Simulation summary

* EtOH adsorbed on a free monolayer of h-BN, intact molecule, surface coverage 0.74 nm^-2: r²SCAN+rVV10 shortest hydrogen bond (O-H···N, from the adsorbate's H to the acceptor) 2.38 Å
* reaction NiCl$_2$* + SiH$_3$* → NiCl* + SiH$_3$Cl* on the Ni/Si-terminated NiSi(111) surface: rev-vdW-DF2 (remark: this method puts whole depositions too far uphill) reaction energy (each species adsorbed separately) 0.58 eV
* cyclopentadienyl (Cp) adlayer on Co/Si-terminated CoSi$_2$(110), surface cell area 1.21 nm²: RPBE//rev-vdW-DF2 (remark: not checked against measurements; a forced packing, past saturation) mean formation energy per adsorbate (4.9 per nm², against CH4(g) and H2(g)) 8.14 eV
* aluminum nitride (AlN) (P6$_3$mc), ordered alloy with Y substituting for 1 of 2 Al atoms, wurtzite, charge-neutral AlYN$_2$ supercell, space group P3m1, Y occupying entire (0001) planes, uniaxial tension along [0001], other stress components relaxed: RPBE true tensile stress (at 1% tensile strain) 1.36 GPa, true tensile stress (at 2.5% tensile strain) 3.57 GPa, true tensile stress (at 5% tensile strain) 7.63 GPa, true tensile stress (at 7.5% tensile strain) 11.8 GPa, true tensile stress (at 10% tensile strain) 15.8 GPa, true tensile stress (at 12.5% tensile strain) 19.1 GPa
* isolated neutral Sn–Te diatomic system, spin treatment: unrestricted, state: lowest found: scalar-relativistic r²SCAN expectation value of S² (2.4 Å apart) 0.00
* In-Ga-Zn oxide (amorphous, 1:2:1 metal atomic ratio), 18 Zn atoms, quenched structure 3, no defects: HSE06 on r²SCAN geometries (remark: such values missed their lab check; a learned potential made the glass) mean size of the quadrupole coupling C_Q of ⁶⁷Zn (over all) 23.1 MHz, mean size of the quadrupole coupling C_Q of ⁶⁷Zn (over the 11 bonded to 4 O) 22.7 MHz, mean size of the quadrupole coupling C_Q of ⁶⁷Zn (over the 6 bonded to 5 O) 19.2 MHz
* CsCl-type NiAl, Mn$_{Al}$: r2SCAN (remark: not checked against measurements) isotropic principal value of the elastic dipole (positive if it expands the crystal) 1.2 eV
* isolated neutral Rb–Hf diatomic system, lowest-energy electronic state found: scalar-relativistic r²SCAN energy of the next electron configuration found above the lowest (0.4 Å apart) 0.52 eV, energy of the next electron configuration found above the lowest (0.45 Å apart) 0.73 eV, energy of the next electron configuration found above the lowest (0.5 Å apart) 0.11 eV, energy of the next electron configuration found above the lowest (0.6 Å apart) 0.17 eV, energy of the next electron configuration found above the lowest (0.7 Å apart) 0.21 eV, energy of the next electron configuration found above the lowest (0.8 Å apart) 0.57 eV
* Ta (Im$\bar{3}$m), free-standing (110) nanofilm (thickness 0.7 nm), slab of 3 atomic layers, ordered N adlayer (6.5 atoms/nm²) on the top surface: RPBE on rescaled r²SCAN geometries (remark: this method missed its lab check on elements' work functions) work function (mean of the top and bottom faces) 4.50 eV
* an adlayer of C6H6 on Si-terminated hexagonal MoSi2(10-11), 1.07 nm² cell: RPBE//rev-vdW-DF2 (remark: not checked against measurements; the surface itself rearranges; at best metastable in rev-vdW-DF2; a forced packing, past saturation) mean adsorption energy per adsorbate (negative if bound) (3.7 per nm²) 1.83 eV
* a shorted capacitor of polar (Pca21) Hf0.5Zr0.5O2 (001) between Rh(110) electrodes, 8 cation planes thick, ordered alloy, fcc Rh strained to fit the film, abrupt single-domain model, polarization counted from cubic fluorite, polarized from bottom to top, with one O moved from the film's outermost layer into the electrode at the top interface, one per 79 Å², neutral cell: r²SCAN+rVV10 (remark: not checked against measurements; an unfinished lab check has two electrodes in the wrong order) energy to move that O into the electrode 3.73 eV
* layered hexagonal phase of GaN containing zinc at 25% and silicon at 25% of the cation sites, constrained to stay flat, fully relaxed Ga$_{24}$Zn$_{12}$Si$_{12}$N$_{48}$ supercell, one special quasi-random structure: r²SCAN+rVV10 (remark: not checked against measurements) lattice constant a 3.253 Å, lattice constant c 4.641 Å
* Si(001) surface with a 2×1 surface unit cell and H termination, reaction Cl(g) + H* → HCl(g) (abstraction by a radical) at a surface Si atom, 2.36 nm² surface cell: r²SCAN+rVV10 (remark: not checked against measurements; an electron probably moves on adsorption; other bonds change too; the surface has already gained unpaired spins) adsorption energy before reaction (negative if bound) -1.78 eV
* Si(OEt)4 adsorbed on bare Ir(111), intact molecule, surface coverage 0.98 nm^-2: r²SCAN+rVV10 deformation energy of the surface 0.05 eV, deformation energy of the adsorbate 0.29 eV, interaction energy of the deformed adsorbate and surface -1.99 eV, nonlocal dispersion term of the adsorption energy -1.19 eV
* the gas-phase dissociative ionization e⁻ + n-C4H10 → C2H5⁺ + C2H5 + 2 e⁻, parent molecule: butane: ωB97M-V//ωB97X-D3(BJ) thermochemical threshold energy at 0 K 11.68 eV
* reaction Ta(N(CH3)2)5(g) + 49/2 SiH2Cl2(g) → TaSi2(s) + 4 SiHCl3(g) + 37/2 SiCl2(g) + 10 H2(g) + 10 CH4(g) + 5 NH3(g): RPBE//rev-vdW-DF2 (remark: this method missed its lab check, putting depositions too far uphill) electronic reaction energy 12.02 eV, reaction free energy with each gas at 1 bar (200 °C) -3.00 eV, reaction free energy with each gas at 1 bar (300 °C) -6.09 eV, reaction free energy with each gas at 1 bar (400 °C) -9.15 eV
* O vacancy with added N near the amorphous SiO$_2$/amorphous InGaZnO$_4$ interface, in the amorphous InGaZnO$_4$, 0.8 Å away from interface 1: HSE06 (remark: one site in one model) net spin moment (charge state +3) 2 μB, length of the N atom's shortest bond, to O (charge state +3) 1.204 Å, intrinsic atomic orbital (IAO) charge of the N atom (charge state +3) -0.21 e, largest Hirshfeld spin of one atom, on O (charge state +3) 0.83 μB
* In-Ga-Zn oxide (amorphous, 5:1:6 metal atomic ratio), In atom (neighbours O at 2.14, 2.18, 2.20, 2.22 and 2.47 Å; H at 1.86 Å; nearest metal Zn at 2.96 Å; 1.86 Å from the defect) at interstitial H (charge -1; as H on metal; nearest metals In at 1.9 Å, Zn at 1.9 Å, Zn at 2.4 Å, In at 2.5 Å and Ga at 3.2 Å): LAK on r²SCAN geometries (remark: such values missed their lab check, which had only other elements; a learned potential made the glass; usually not the lowest form at this charge) quadrupole coupling C_Q of ¹¹⁵In 236 MHz, field-gradient asymmetry η 0.76
* the aqueous reaction HF + SiHBr(SiH3)2 → HBr + SiHF(SiH3)2, undissociated molecules at 1 mol/L in pure water, no explicit solvent: ωB97M-V/C-PCM//B3LYP-D4 (remark: checked against only a few measurements) Gibbs energy of reaction at 25 °C -16.4 kJ/mol
* gaseous Ti(SiCl3)Cl3, name: trichloro(trichlorosilyl)titanium: ωB97X-D3(BJ) zero-point energy 0.294 eV, lowest harmonic wavenumber 37 cm-1, highest harmonic wavenumber 608 cm-1
* bare Mo(110), MoOCl4 adsorbed on a full inhibitor layer of trimethoxy(propyl)silane (bound by Si(nPr)(OMe)3 → SiC5H13O2* + CH2O* + ½ H2; 2.0 per nm²), 1.54 nm² cell, gas at 10 Pa: transition-state theory on rev-vdW-DF2//r²SCAN+rVV10 (remark: not checked against measurements; with estimated vibrations) log10 of the equilibrium fractional coverage by the intact molecule, ignoring reactions (400 °C) 0.0
* β-Si3N4 (P63/m), P on Si's site next to interstitial H, net spin 0 μB at charge +2 and 1 μB at charge +1, in a metastable form at charge +1: r2SCAN (remark: one charge is never the lowest (negative U); the pair isn't bound at some charges; such values missed their lab check) relaxation energy (charge +2, from the geometry of charge +1) 1.87 eV, Huang Rhys factor (charge +2, from the geometry of charge +1) 30, effective phonon energy (charge +2, along the +2/+1 configuration coordinate) 57 meV, effective phonon energy (charge +1, along the +2/+1 configuration coordinate) 50 meV, emission width at 0 K (hole capture at charge +1) 0.81 eV
* the gas-phase reaction Ba(OtBu)2 → Ba(OH)(OtBu) + Me2C=CH2: CCSD(T)//PBE0-D3(BJ) (remark: not checked against measurements) reaction enthalpy at 298 K 64.5 kJ/mol
* aqueous cleavage of the Si-O bond of Si(CH2NH2)(OH)2-OSiH3 (a cluster model of a low-k film or a silane's monolayer) by water, microsolvated by 3 additional waters, in pure water, associative channel: ωB97M-V/C-PCM//B3LYP-D4 (remark: this method missed its lab check; the change with temperature is unreliable) log10 of the Eyring rate per bond in s⁻¹ (80 °C, in pure water) 5.4, log10 of the Eyring rate per bond in s⁻¹ (160 °C, in pure water) 6.6
* otherwise adsorbate-free Si(001)-(2×1) capped by one monolayer of Ge, reaction Cl* + H* → HCl(g) (recombinative desorption) at the two atoms of one dimer (Ge-Cl and Ge-H), 2.36 nm² surface cell: HSE06-D3(BJ)//r²SCAN+rVV10 (remark: not checked against measurements) reaction energy (to the separated products) 1.93 eV, reaction energy (to the adsorbed products, before desorption) 1.58 eV, desorption energy of the gaseous product 0.35 eV
* reaction CH$_3$CH$_2$CH(a) → CH$_3$CH$_2$C(a) + H(a) on δ-Ni$_2$Si(100), Ni termination, b < a < c axis convention: rev-vdW-DF2 (remark: this method missed its lab check) activation barrier from the adsorbed reactant 0.69 eV
* fragmentation of gas-phase CH$_2$=CF into neutral CH$_2$C and the atomic fluorine anion upon electron capture, parent molecule: 1-fluorovinyl radical: PBE0-D3(BJ)//ωB97X-D3(BJ) (remark: not checked against measurements) thermochemical threshold energy at 0 K 0.94 eV
* gaseous GaMeI2, name: diiodo(methyl)gallium: CCSD(T)//ωB97X-D3(BJ) (remark: not checked against measurements) adiabatic ionization energy 9.04 eV, adiabatic electron affinity 1.43 eV
* wurtzite GaN (P6$_3$mc), O$_{N}$–Be$_{Ga}$ pair, charge 0, C3v symmetry, local vibrational mode: the 2nd highest of 4, 2-fold degenerate, in a phonon gap: HSE06 at r²SCAN's lattice (remark: its lab check passed, but had no case like this) harmonic wavenumber 503 cm-1
* pristine Mo(110) compared with an amorphous Si$_3$N$_4$ surface carrying 4.3 NH$_2$ and 4.3 NH groups per nm², initial uptake of MoO2Cl2 after the inhibitor benzotriazole (100 Pa; a layer with a one-molecule gap in each cell wherever it stays), precursor pressure of 10 Pa: transition-state theory on rev-vdW-DF2//r²SCAN+rVV10 (no better than guessing on published processes) (remark: this method missed its lab check on sticking probabilities; first steps on ideal surfaces, not a film's selectivity; one patch of a glass that a learned potential made; the limits are for a further step that takes 1 s or no time; the slab has a lower form; this approach missed its lab check on selectivity; uptake on Mo(110) may be too high; uptake on Si3N4 may be too low) lower limit of log10 of the uptake rate on Mo(110) over that on Si3N4 (250 °C) 6.8, lower limit of log10 of the uptake rate on Mo(110) over that on Si3N4 (400 °C) 6.3, lower limit of log10 of the uptake rate on Mo(110) over that on Si3N4 (550 °C) 5.8, upper limit of log10 of the uptake rate on Mo(110) over that on Si3N4 (250 °C) 9.9, upper limit of log10 of the uptake rate on Mo(110) over that on Si3N4 (400 °C) 8.6, upper limit of log10 of the uptake rate on Mo(110) over that on Si3N4 (550 °C) 7.8
* amorphous MoO3 with 4.1 OH per nm² (a model of molybdenum's native oxide), reaction MoCl5 → MoCl4* + Cl* at a full inhibitor layer of 3-hexyne (bound by hexyne + H* → C6H11*; 2.7 per nm²), 1.46 nm² cell, gas at 10 Pa: transition-state theory on optB88-vdW//r²SCAN+rVV10 (remark: not checked against measurements; a product has no bond to the surface, and might desorb; a surface atom is drawn up, over an unknown barrier; an unconfirmed saddle; may be too low, as electrons probably enter the slab's coarsely sampled conduction band; one patch of a glass that a learned potential made; the product can fall back, so it assumes a further step that takes 1 s; with estimated vibrations) log10 of the net rate per site in s⁻¹, ignoring competing reactions (250 °C) 2.6, log10 of the net rate per site in s⁻¹, ignoring competing reactions (400 °C) -1.2, log10 of the net rate per site in s⁻¹, ignoring competing reactions (550 °C) -3.6
* single Cu adatom on bare rutile TiO2(110), before reaction with the surface: r²SCAN+rVV10 (remark: this method missed its lab check; depends on the slab's thickness) binding energy against the free atom (positive if bound) 2.10 eV